| Compound | Symmetry | Case | Functional | Remark | Result |
|---|---|---|---|---|---|
| Hf3Zr2S6Te4 | P1, triclinic | Va_Te⁰ center (site 3 of 4), 30-atom cell | r²SCAN+D3(BJ) | - | mean radial displacement of the defect's first coordination shell (positive outward) 0.212 Å; greatest distance moved by any host atom 0.264 Å |
| CdZn7S6Te2 | P3m1, trigonal | Va_S⁰ center (site 6 of 6), 48-atom cell | DFT-HSE06 | - | mean radial displacement of the defect's first coordination shell (positive outward) -0.214 Å; greatest distance moved by any host atom 0.757 Å |
| TaPd7 | C2/m, monoclinic | Va_Pd⁰ center (next to 12 Pd), 32-atom cell | DFT-r2SCAN | - | mean radial displacement of the defect's first coordination shell (positive outward) -0.018 Å; greatest distance moved by any host atom 0.022 Å |
| Ti3Pd4Al | Pmma, orthorhombic | Va_Ti⁰ center (site 3 of 3), 32-atom cell | DFT-r2SCAN | - | mean radial displacement of the defect's first coordination shell (positive outward) -0.036 Å; greatest distance moved by any host atom 0.100 Å |
| MnBiS2Br | C2/m, monoclinic | Va_Mn⁰ center (next to 4 Br and 2 S), 30-atom cell | DFT-r2SCAN | not the ground state | mean radial displacement of the defect's first coordination shell (positive outward) 0.069 Å; greatest distance moved by any host atom 0.174 Å |
| Au4Ag3Bi | Pmma, orthorhombic | Va_Ag⁰ center (site 3 of 3), 32-atom cell | DFT-r2SCAN | doubtful: the cell, or its vacuum, may be too small for this result | mean radial displacement of the defect's first coordination shell (positive outward) 0.004 Å; greatest distance moved by any host atom 0.317 Å |
| SnGe13C2 | Cm | neutral Ge vacancy (site 10 of 13), 48-atom cell | DFT-r2SCAN | - | mean radial displacement of the defect's first coordination shell (positive outward) 0.714 Å; greatest distance moved by any host atom 2.569 Å |
| AuSbTe2 | Cmmm, orthorhombic | Te_Sb⁰ center, 32-atom cell | DFT-r2SCAN | - | mean radial displacement of the defect's first coordination shell (positive outward) 0.104 Å; greatest distance moved by any host atom 0.150 Å |
| AuAgIn4 | P4/mmm, tetragonal | Va_Ag⁰ center, 24-atom cell | DFT-r2SCAN | - | mean radial displacement of the defect's first coordination shell (positive outward) -0.131 Å; greatest distance moved by any host atom 0.131 Å |
| Zn2SSe | Pm, monoclinic | Va_S⁰ center (site 4 of 4), 32-atom cell | DFT-HSE06 | - | mean radial displacement of the defect's first coordination shell (positive outward) -0.072 Å; greatest distance moved by any host atom 0.650 Å |
| W2MoCo3 | Pmm2, orthorhombic | Va_Co⁰ center (next to 6 Co, 1 Mo and 5 W), 36-atom cell | DFT-r2SCAN | - | mean radial displacement of the defect's first coordination shell (positive outward) -0.029 Å; greatest distance moved by any host atom 0.108 Å |
| SrRu2BGe2 | P4/mmm, tetragonal | Va_B⁰ center, 24-atom cell | DFT-r2SCAN | - | mean radial displacement of the defect's first coordination shell (positive outward) 0.108 Å; greatest distance moved by any host atom 0.108 Å |
| Mn2FeTaO6 | R3, rhombohedral | Mn_Fe⁰ center, 40-atom cell | DFT-r2SCAN | - | mean radial displacement of the defect's first coordination shell (positive outward) 0.093 Å; greatest distance moved by any host atom 0.263 Å |
| Ba2MnS3 | Pnma, orthorhombic | Va_Ba⁰ center (10-fold site), 48-atom cell | DFT-r2SCAN | not the ground state | mean radial displacement of the defect's first coordination shell (positive outward) 0.064 Å; greatest distance moved by any host atom 0.226 Å |
| CoAuIn3 | P3m1, trigonal | Co_In⁰ center (8-fold site), 30-atom cell | DFT-r2SCAN | doubtful | mean radial displacement of the defect's first coordination shell (positive outward) -0.110 Å; greatest distance moved by any host atom 0.185 Å |
| NbAu2Zn3 | P4/mmm | neutral Nb vacancy, 24-atom cell | DFT-r2SCAN | - | mean radial displacement of the defect's first coordination shell (positive outward) -0.081 Å; greatest distance moved by any host atom 0.182 Å |
| ScZnGa5 | P4/mmm, tetragonal | Va_Zn⁰ center, 28-atom cell | DFT-r2SCAN | - | mean radial displacement of the defect's first coordination shell (positive outward) -0.215 Å; greatest distance moved by any host atom 0.217 Å |
| Al8PAs5Sb2 | Pm, monoclinic | Va_Al⁰ center (site 7 of 8), 64-atom cell | DFT-r2SCAN | - | mean radial displacement of the defect's first coordination shell (positive outward) -0.042 Å; greatest distance moved by any host atom 0.158 Å |
| Cs3Au2I | P4/mmm, tetragonal | Va_I⁰ center, 24-atom cell | DFT-r2SCAN | doubtful: the result may have an error that comes from the set-up or the analysis | mean radial displacement of the defect's first coordination shell (positive outward) 0.040 Å |
| Hf2AlSi2 | Immm | neutral Si vacancy, 30-atom cell | DFT-r2SCAN | - | mean radial displacement of the defect's first coordination shell (positive outward) -0.084 Å; greatest distance moved by any host atom 0.361 Å |
| CoTi2Si2 | P4/mbm, tetragonal | Va_Si⁰ center, 30-atom cell | DFT-r2SCAN | - | mean radial displacement of the defect's first coordination shell (positive outward) -0.060 Å; greatest distance moved by any host atom 0.295 Å |
| Sr2Mg5In3 | P-4m2, tetragonal | In_Mg⁰ center (site 4 of 4), 30-atom cell | DFT-r2SCAN | - | mean radial displacement of the defect's first coordination shell (positive outward) -0.041 Å; greatest distance moved by any host atom 0.138 Å |
| Sc8CN3S3 | R-3m | neutral N vacancy, 30-atom cell | DFT-r2SCAN | - | mean radial displacement of the defect's first coordination shell (positive outward) 0.085 Å; greatest distance moved by any host atom 0.087 Å |
| vanadium (V) | Pm-3n, cubic | Va_V⁰ center (12-fold site), 32-atom cell | DFT-r2SCAN | - | mean radial displacement of the defect's first coordination shell (positive outward) -0.008 Å; greatest distance moved by any host atom 0.045 Å |
| Sr6RhGa2 | P31m, trigonal | Va_Ga⁰ center, 27-atom cell | DFT-r2SCAN | - | mean radial displacement of the defect's first coordination shell (positive outward) 0.102 Å; greatest distance moved by any host atom 0.210 Å |
| ScAl5N6 | P3m1, trigonal | Va_N⁰ center (site 2 of 6), 48-atom cell | DFT-HSE06 | - | mean radial displacement of the defect's first coordination shell (positive outward) -0.058 Å; greatest distance moved by any host atom 0.079 Å |
| LaAgGa6 | P4/mmm, tetragonal | Va_Ag⁰ center, 32-atom cell | DFT-r2SCAN | - | mean radial displacement of the defect's first coordination shell (positive outward) -0.212 Å; greatest distance moved by any host atom 0.215 Å |
| Na3LiWO5 | P-1, triclinic | Na_Li⁰ center, 40-atom cell | DFT-HSE06 | - | mean radial displacement of the defect's first coordination shell (positive outward) 0.087 Å; greatest distance moved by any host atom 0.128 Å |
| H-type lanthanum disilicate | - | Va_Si⁰ center (site 1 of 4), 44-atom cell | DFT-r2SCAN | doubtful | mean radial displacement of the defect's first coordination shell (positive outward) -0.156 Å; greatest distance moved by any host atom 1.038 Å |
| HfAuAl | P63/mmc, hexagonal | Va_Al⁰ center, 36-atom cell | DFT-r2SCAN | doubtful: the cell's symmetry or starting geometry may have kept it from a lower structure | mean radial displacement of the defect's first coordination shell (positive outward) -0.014 Å; greatest distance moved by any host atom 0.312 Å |
| FeCo14Ge | P4/mmm, tetragonal | Va_Co⁰ center (site 1 of 5), 32-atom cell | DFT-r2SCAN | - | mean radial displacement of the defect's first coordination shell (positive outward) -0.025 Å; greatest distance moved by any host atom 0.029 Å |
| ScZr2InN | P4/mmm, tetragonal | Va_Zr⁰ center, 30-atom cell | DFT-r2SCAN | - | mean radial displacement of the defect's first coordination shell (positive outward) -0.004 Å; greatest distance moved by any host atom 0.163 Å |